First-principles data

We ran r²SCAN on Cs$_{2}$CuF$_{8}$ (C2/m) and found that its electron effective mass along b is 2.1 m₀ and its c-axis electron effective mass is 3.1 m₀.

We ran r²SCAN on Sc$_{5}$Tl$_{6}$ (Immm) and found that its Bader partial charge averaged over Sc sites is 1.39 e and its Bader partial charge averaged over Tl sites is -1.16 e.